DFT results

| Formula | Space group | Method | Volume [Å³/atom] |
|---|---|---|---|
| ReSn2S2Se4 | P3m1 | r2SCAN+rVV10 | 24 |